According to harmonic transition-state theory on r2SCAN+rVV10//rev-vdW-DF2, the reaction CHCHCHCHCH* → CHCHCCHCH* + H* on Rh(100) (remark: the same calculation in rev-vdW-DF2 missed its lab check on barriers) has a log10(k$_1$/s⁻¹), forward step, T = 200 °C of 12.5, a log10(k$_1$/s⁻¹), forward step, T = 300 °C of 12.6, a log10(k$_1$/s⁻¹), forward step, T = 400 °C of 12.7 and a 300 °C reverse rate constant per site at unit coverages, log10(k/s⁻¹) of 7.4.
According to harmonic transition-state theory on rev-vdW-DF2, *CCHCHCHO + *O → *CCHCHCO + *OH on Pt(111) (remark: this method missed its lab check on barriers) has a log10 of the forward rate constant in site⁻¹ s⁻¹ at 200 °C and unit coverages of 1.6, a log10 of the forward rate constant in site⁻¹ s⁻¹ at 300 °C and unit coverages of 3.6, a log10 of the forward rate constant in site⁻¹ s⁻¹ at 400 °C and unit coverages of 4.9 and a 300 °C reverse rate constant per site at unit coverages, log10(k/s⁻¹) of -1.1.
At the harmonic transition-state theory on rev-vdW-DF2 level, SiH$_2$I$_2$_ads → SiHI$_2$_ads + H_ads on silicon-terminated Mo$_5$Si$_3$(110) (remark: this method missed its lab check on barriers; it probably has a faster way to split; further bonds break past the saddle) shows a log10(k$_1$/s⁻¹), forward step, T = 200 °C of 5.2, a log10(k$_1$/s⁻¹), forward step, T = 300 °C of 6.6, a log10(k$_1$/s⁻¹), forward step, T = 400 °C of 7.6, a 300 °C reverse rate constant per site at unit coverages, log10(k/s⁻¹) of 2.8 and a base-10 logarithm of the reactive sticking coefficient at 300 °C of 0.0.
At the harmonic transition-state theory on rev-vdW-DF2 level, SiH$_4$* + Cl* → SiH$_3$* + HCl* on the Si-terminated HfSi(210) surface (b < c < a) (remark: this method missed its lab check on barriers; the path's real top is probably higher; only an estimate, as no saddle converged; a reactant or product has no intact minimum) shows a log10 of the forward rate constant in site⁻¹ s⁻¹ at 200 °C and unit coverages of -6.8, a log10 of the forward rate constant in site⁻¹ s⁻¹ at 300 °C and unit coverages of -3.2 and a log10 of the forward rate constant in site⁻¹ s⁻¹ at 400 °C and unit coverages of -0.7.
According to harmonic transition-state theory on rev-vdW-DF2, the Langmuir–Hinshelwood reaction between C$_6$H$_6$* and O* giving cyclo[CCHCHCHCHCH]* and OH* on Ir(100) (remark: this method missed its lab check on barriers) has a log10 of the forward rate constant in site⁻¹ s⁻¹ at 200 °C and unit coverages of 1.5, a log10 of the forward rate constant in site⁻¹ s⁻¹ at 300 °C and unit coverages of 3.4, a log10 of the forward rate constant in site⁻¹ s⁻¹ at 400 °C and unit coverages of 4.7 and a 300 °C reverse rate constant per site at unit coverages, log10(k/s⁻¹) of 9.0.
At the harmonic transition-state theory on optB88-vdW//rev-vdW-DF2 level, the reaction Ru(C2H5)Cp(CO)2* → Ru(C2H5)(CO)2* + (Cp)* on Ru(0001) precovered with 10.1 H per nm² (in-plane cell area 1.59 nm²) (remark: the same calculation in rev-vdW-DF2 missed its lab check on clean surfaces' barriers; the barrier may be too high, as the path starts above the reactants' lowest state; the search may have missed a lower arrangement of the layer; DFT didn't follow the whole path; may be too fast, as any rise to the separated fragments isn't counted) shows a log10(k$_1$/s⁻¹), forward step, T = 200 °C of -1.8, a log10(k$_1$/s⁻¹), forward step, T = 300 °C of 0.7, a log10(k$_1$/s⁻¹), forward step, T = 400 °C of 2.5 and a log10 of the reactive uptake coefficient at 300 °C, excluding site blocking by the layer of 0.0.
According to harmonic transition-state theory on rev-vdW-DF2, the reaction Ni(Me-amd)2* + H* → Ni(Me-amd)* + HMe-amd* on Ni(111) (HMe-amd: N,N'-dimethylacetamidine, Me-amd: N,N'-dimethylacetamidinate) (remark: this method missed its lab check on barriers; the saddle is only one stage's, and another may be higher; DFT didn't follow the whole path) has a log10 of the forward rate constant in site⁻¹ s⁻¹ at 200 °C and unit coverages of -0.5, a log10 of the forward rate constant in site⁻¹ s⁻¹ at 300 °C and unit coverages of 2.4, a log10 of the forward rate constant in site⁻¹ s⁻¹ at 400 °C and unit coverages of 4.4 and a 300 °C reverse rate constant per site at unit coverages, log10(k/s⁻¹) of 6.6.
According to harmonic transition-state theory on RPBE//rev-vdW-DF2, the reaction NiCp(NO)* → Ni(cyclo[CCHCHCHCH])(NO)* + H* on Ni/Si-terminated NiSi(111) precovered with 5.2 Cl per nm² (in-plane cell area 1.16 nm²) (remark: the layer rearranges into a higher form than its reference, and a lower one may exist; the barrier may be too high, as the path starts above the reactants' lowest state; the search may have missed a lower arrangement of the layer; may be too fast, as any rise to the separated fragments isn't counted; the reactant is unbound in this method, so this means little) has a log10(k$_1$/s⁻¹), forward step, T = 200 °C of -10.0, a log10(k$_1$/s⁻¹), forward step, T = 300 °C of -5.9 and a log10(k$_1$/s⁻¹), forward step, T = 400 °C of -3.0.
According to harmonic transition-state theory on RPBE//rev-vdW-DF2, the reaction Co(EtCp)2* → Co(EtCp)* + (EtCp)* on Si-terminated CoSi2(111) precovered with 6.1 Co per nm² (in-plane cell area 1.49 nm²) (remark: the path may rise further; only an estimate, as no saddle converged; may be too fast, as any rise to the separated fragments isn't counted) has a log10(k$_1$/s⁻¹), forward step, T = 200 °C of -2.2, a log10(k$_1$/s⁻¹), forward step, T = 300 °C of 0.4, a log10(k$_1$/s⁻¹), forward step, T = 400 °C of 2.2 and a base-10 logarithm of the reactive sticking coefficient at 300 °C of -18.2.
According to harmonic transition-state theory on optB88-vdW//rev-vdW-DF2, the reaction Si2Cl6* → 2 SiCl3* on Co/Si-terminated CoSi(100) precovered with 6.8 Cl per nm² (in-plane cell area 1.17 nm²) (remark: the same calculation in rev-vdW-DF2 missed its lab check on clean surfaces' barriers; the layer rearranges into a higher form than its reference, and a lower one may exist; only an estimate, as no saddle converged; may be too fast, as any rise to the separated fragments isn't counted) has a log10(k$_1$/s⁻¹), forward step, T = 200 °C of -28.2, a log10(k$_1$/s⁻¹), forward step, T = 300 °C of -21.3, a log10(k$_1$/s⁻¹), forward step, T = 400 °C of -16.4 and a log10 of the reactive uptake coefficient at 300 °C, excluding site blocking by the layer of -32.8.
According to harmonic transition-state theory on RPBE//rev-vdW-DF2, the decomposition of SiH$_2$I$_2$* to SiHI$_2$* + H* over silicon-terminated tetragonal MoSi$_2$(112) with preadsorbed fluorine (14.5 atoms/nm²) (in-plane cell area 1.24 nm²) (remark: the surface itself rearranges; an adsorbed state may be short-lived; the layer has a lower arrangement that the search missed; the layer rearranges into a higher form than its reference, and a lower one may exist; may include a further rebuilding of the surface; the reactant is unbound in this method, so this means little) has a log10(k$_1$/s⁻¹), forward step, T = 200 °C of -10.0, a log10(k$_1$/s⁻¹), forward step, T = 300 °C of -6.1 and a log10(k$_1$/s⁻¹), forward step, T = 400 °C of -3.3.
According to harmonic transition-state theory on rev-vdW-DF2, the dissociation of adsorbed Al(CH$_3$)$_2$Cl into adsorbed Al(CH$_3$)$_2$ and Cl on Al/Sc-terminated Al$_3$Sc(111) at a preadsorbed Sc coverage of 10.3 nm⁻² (in-plane cell area 1.16 nm²) (remark: this method missed its lab check on clean surfaces' barriers; the surface itself rearranges; the program warned about an electronic state; an adsorbed state may be short-lived; it may split as it lands; no saddle was found on the path; may be too fast, as any rise to the separated fragments isn't counted) has a log10(k$_1$/s⁻¹), forward step, T = 200 °C of 12.3, a log10(k$_1$/s⁻¹), forward step, T = 300 °C of 12.7 and a log10(k$_1$/s⁻¹), forward step, T = 400 °C of 12.9.
At the harmonic transition-state theory on RPBE//rev-vdW-DF2 level, the reaction CHOH* → CH* + OH* on Sc/Si-terminated ScSi(010) (axes c < a < b) shows a log10(k$_1$/s⁻¹), forward step, T = 200 °C of 12.4, a log10(k$_1$/s⁻¹), forward step, T = 300 °C of 12.5, a log10(k$_1$/s⁻¹), forward step, T = 400 °C of 12.7 and a 300 °C reverse rate constant per site at unit coverages, log10(k/s⁻¹) of -7.1.
According to harmonic transition-state theory on optB88-vdW//rev-vdW-DF2, the reaction ZrCl4* + AlH2* → AlH2Cl* + ZrCl3* on Al-terminated D023-ZrAl3(110) (remark: the same calculation in rev-vdW-DF2 missed its lab check on barriers) has a log10 of the forward rate constant in site⁻¹ s⁻¹ at 200 °C and unit coverages of 7.6, a log10 of the forward rate constant in site⁻¹ s⁻¹ at 300 °C and unit coverages of 8.5, a log10 of the forward rate constant in site⁻¹ s⁻¹ at 400 °C and unit coverages of 9.1 and a 300 °C reverse rate constant per site at unit coverages, log10(k/s⁻¹) of 11.0.
According to harmonic transition-state theory on RPBE//rev-vdW-DF2, the reaction Hf(NH3)F3* → HfF3* + NH3* on Hf/N-terminated HfN(100) has a log10(k$_1$/s⁻¹), forward step, T = 200 °C of 8.7, a log10(k$_1$/s⁻¹), forward step, T = 300 °C of 9.5, a log10(k$_1$/s⁻¹), forward step, T = 400 °C of 10.1 and a 300 °C reverse rate constant per site at unit coverages, log10(k/s⁻¹) of 7.5.
According to harmonic transition-state theory on rev-vdW-DF2, the reaction Me-amd* → CH3CNCH3* + CH3N* on Al-terminated Ni2Al3(10-11) (Me-amd: N,N'-dimethylacetamidinate) (remark: this method missed its lab check on barriers) has a log10(k$_1$/s⁻¹), forward step, T = 200 °C of 6.9, a log10(k$_1$/s⁻¹), forward step, T = 300 °C of 7.8, a log10(k$_1$/s⁻¹), forward step, T = 400 °C of 8.5 and a 300 °C reverse rate constant per site at unit coverages, log10(k/s⁻¹) of 3.0.
At the harmonic transition-state theory on optB88-vdW//rev-vdW-DF2 level, CH$_3$OH* → CH$_3$* + OH* on Mo(110) precovered with 10.7 O atoms/nm² (in-plane cell area 1.12 nm²) (remark: the same calculation in rev-vdW-DF2 missed its lab check on clean surfaces' barriers; the layer has a lower arrangement that the search missed) shows a log10(k$_1$/s⁻¹), forward step, T = 200 °C of 1.0, a log10(k$_1$/s⁻¹), forward step, T = 300 °C of 3.2, a log10(k$_1$/s⁻¹), forward step, T = 400 °C of 4.8, a 300 °C reverse rate constant per site at unit coverages, log10(k/s⁻¹) of -7.8 and a log10 of the reactive uptake coefficient at 300 °C, excluding site blocking by the layer of -4.2.
At the harmonic transition-state theory on r2SCAN+rVV10//rev-vdW-DF2 level, the reaction SiHI2* → SiHI* + I* on Si/Ti-terminated C54-TiSi2(131) (axes a < b < c) (remark: the same calculation in rev-vdW-DF2 missed its lab check on barriers) shows a log10(k$_1$/s⁻¹), forward step, T = 200 °C of 12.0, a log10(k$_1$/s⁻¹), forward step, T = 300 °C of 12.1, a log10(k$_1$/s⁻¹), forward step, T = 400 °C of 12.2 and a 300 °C reverse rate constant per site at unit coverages, log10(k/s⁻¹) of 3.8.
At the harmonic transition-state theory on RPBE//rev-vdW-DF2 level, the reaction Cu(dmap)2* → Cu(dmap)* + dmap* on Al-terminated θ-CuAl2(001) precovered with 2.7 C2H5 per nm² (1.83 nm² cell, dmap: 1-dimethylamino-2-propoxide) (remark: the surface itself rearranges; an adsorbed state may be short-lived; the saddle has no imaginary mode on a rigid slab; may be too fast, as any rise to the separated fragments isn't counted) shows a log10(k$_1$/s⁻¹), forward step, T = 200 °C of 12.0, a log10(k$_1$/s⁻¹), forward step, T = 300 °C of 12.1 and a log10(k$_1$/s⁻¹), forward step, T = 400 °C of 12.1.
At the harmonic transition-state theory on r2SCAN+rVV10//rev-vdW-DF2 level, the reaction H2* → 2 H* on Si-terminated IrSi(011) (axes b < a < c) precovered with 7.6 Si per nm² (in-plane cell area 1.57 nm²) (remark: the same calculation in rev-vdW-DF2 missed its lab check on clean surfaces' barriers) shows a log10(k$_1$/s⁻¹), forward step, T = 200 °C of 7.9, a log10(k$_1$/s⁻¹), forward step, T = 300 °C of 8.2, a log10(k$_1$/s⁻¹), forward step, T = 400 °C of 8.4, a 300 °C reverse rate constant per site at unit coverages, log10(k/s⁻¹) of 0.8 and a base-10 logarithm of the reactive sticking coefficient at 300 °C of -3.3.
According to harmonic transition-state theory on r2SCAN+rVV10//rev-vdW-DF2, the dissociation of adsorbed SiF2I2 into adsorbed SiFI2 and F on the Si/Ti-terminated Ti5Si3(0001) surface (remark: the same calculation in rev-vdW-DF2 missed its lab check on barriers; run without spin, with rev-vdW-DF2's change with spin added; the program warned about an electronic state; an adsorbate has partly split; the barrier may be too low, as DFT didn't follow the whole path; it probably has a faster way to split) has a log10(k$_1$/s⁻¹), forward step, T = 200 °C of 10.0, a log10(k$_1$/s⁻¹), forward step, T = 300 °C of 10.5 and a log10(k$_1$/s⁻¹), forward step, T = 400 °C of 10.8.
At the harmonic transition-state theory on optB88-vdW//rev-vdW-DF2 level, the reaction Pt(PF3)2* → Pt(PF3)* + PF3* on Si-terminated PtSi(011) (axes b < a < c) precovered with 10.1 Si per nm² (in-plane cell area 1.58 nm²) (remark: the same calculation in rev-vdW-DF2 missed its lab check on clean surfaces' barriers) shows a log10(k$_1$/s⁻¹), forward step, T = 200 °C of 9.1, a log10(k$_1$/s⁻¹), forward step, T = 300 °C of 9.9, a log10(k$_1$/s⁻¹), forward step, T = 400 °C of 10.4 and a 300 °C reverse rate constant per site at unit coverages, log10(k/s⁻¹) of 9.8.
At the harmonic transition-state theory on RPBE//rev-vdW-DF2 level, CH$_3$OH* dissociation into CH$_3$* and OH* on the Al/Ru-terminated RuAl(110) surface (remark: the path may rise further; only an estimate, as no saddle converged) shows a log10(k$_1$/s⁻¹), forward step, T = 200 °C of 2.5, a log10(k$_1$/s⁻¹), forward step, T = 300 °C of 4.1, a log10(k$_1$/s⁻¹), forward step, T = 400 °C of 5.2, a 300 °C reverse rate constant per site at unit coverages, log10(k/s⁻¹) of -2.0 and a base-10 logarithm of the reactive sticking coefficient at 300 °C of -11.1.
According to harmonic transition-state theory on rev-vdW-DF2, the reaction HF* → F* + H* on Si-terminated Mo3Si(110) precovered with 8.9 F per nm² (1.35 nm² cell) (remark: this method missed its lab check on clean surfaces' barriers; the surface itself rearranges) has a log10(k$_1$/s⁻¹), forward step, T = 200 °C of 4.4, a log10(k$_1$/s⁻¹), forward step, T = 300 °C of 6.0, a log10(k$_1$/s⁻¹), forward step, T = 400 °C of 7.1 and a 300 °C reverse rate constant per site at unit coverages, log10(k/s⁻¹) of 1.3.
According to harmonic transition-state theory on optB88-vdW//rev-vdW-DF2, the formation of Al(CH$_3$CH(CH$_2$)CH$_3$)Cl* and CH$_3$CH(CH$_2$)CH$_3$* from Al(CH$_3$CH(CH$_2$)CH$_3$)2Cl* on the NiAl(100) slab terminated by Al atoms (remark: the same calculation in rev-vdW-DF2 missed its lab check on barriers) has a log10(k$_1$/s⁻¹), forward step, T = 200 °C of 7.4, a log10(k$_1$/s⁻¹), forward step, T = 300 °C of 8.3, a log10(k$_1$/s⁻¹), forward step, T = 400 °C of 9.0, a 300 °C reverse rate constant per site at unit coverages, log10(k/s⁻¹) of 3.9 and a base-10 logarithm of the reactive sticking coefficient at 300 °C of 0.0.
According to harmonic transition-state theory on r2SCAN+rVV10//rev-vdW-DF2, the reaction Zn(iPr-amd)(C2H5)* → Zn(iPr-amd)* + C2H5* on Co(0001) (iPr-amd: N,N'-diisopropylacetamidinate) (remark: the same calculation in rev-vdW-DF2 missed its lab check on barriers) has a log10(k$_1$/s⁻¹), forward step, T = 200 °C of 8.0, a log10(k$_1$/s⁻¹), forward step, T = 300 °C of 8.7, a log10(k$_1$/s⁻¹), forward step, T = 400 °C of 9.2, a 300 °C reverse rate constant per site at unit coverages, log10(k/s⁻¹) of 5.7 and a base-10 logarithm of the reactive sticking coefficient at 300 °C of 0.0.
At the harmonic transition-state theory on RPBE//rev-vdW-DF2 level, the reaction Ni(CH2CHCH2)(Cp)* → Ni(Cp)* + CH2CHCH2* on Ni-terminated δ-Ni2Si(100) (axes b < a < c) precovered with 3.8 Cl per nm² (in-plane cell area 1.05 nm²) (remark: the layer rearranges into a higher form than its reference, and a lower one may exist; the barrier may be too high, as the path starts above the reactants' lowest state; may be too fast, as any rise to the separated fragments isn't counted; the reactant is unbound in this method, so this means little) shows a log10(k$_1$/s⁻¹), forward step, T = 200 °C of 10.8, a log10(k$_1$/s⁻¹), forward step, T = 300 °C of 11.2 and a log10(k$_1$/s⁻¹), forward step, T = 400 °C of 11.6.
At the harmonic transition-state theory on r2SCAN+rVV10//rev-vdW-DF2 level, the surface reaction CoCl$_2$(ads) → CoCl(ads) + Cl(ads) on Al/Co-terminated CoAl(110) initially covered with CH$_3$ at 6.6 per nm² (in-plane cell area 0.91 nm²) (remark: the same calculation in rev-vdW-DF2 missed its lab check on clean surfaces' barriers; the energy of spin polarization is rev-vdW-DF2's; the layer rearranges into a higher form than its reference, and a lower one may exist; the slab's lower magnetic state isn't used; may be off by tenths of an eV, from the treatment of spin) shows a log10(k$_1$/s⁻¹), forward step, T = 200 °C of 5.3, a log10(k$_1$/s⁻¹), forward step, T = 300 °C of 6.6 and a log10(k$_1$/s⁻¹), forward step, T = 400 °C of 7.5.
At the harmonic transition-state theory on rev-vdW-DF2 level, the reaction Ta(NH2)Cp2* → TaCp2* + NH2* on N-terminated ε-TaN(10-11) (remark: this method missed its lab check on barriers) shows a log10(k$_1$/s⁻¹), forward step, T = 200 °C of 7.4, a log10(k$_1$/s⁻¹), forward step, T = 300 °C of 8.3, a log10(k$_1$/s⁻¹), forward step, T = 400 °C of 8.9 and a 300 °C reverse rate constant per site at unit coverages, log10(k/s⁻¹) of -1.7.
According to harmonic transition-state theory on RPBE//rev-vdW-DF2, the reaction Al(hfac)Cl2* → AlCl2* + hfac* on Al/Cu-terminated η2-CuAl(001) (axes b < c < a) (hfac: hexafluoroacetylacetonate) has a log10(k$_1$/s⁻¹), forward step, T = 200 °C of 1.5, a log10(k$_1$/s⁻¹), forward step, T = 300 °C of 3.7, a log10(k$_1$/s⁻¹), forward step, T = 400 °C of 5.2, a 300 °C reverse rate constant per site at unit coverages, log10(k/s⁻¹) of 7.7 and a base-10 logarithm of the reactive sticking coefficient at 300 °C of -6.0.